According to HSE06, the (110) tetragonal MgCN$_2$ surface (space group I-42d) (12.6 Å film) has a shortest distance between two atoms of 1.185 Å. According to r²SCAN, monoclinic Pd$_5$Ni$_7$ (space group C2/m) has a shortest distance between two atoms of 2.498 Å.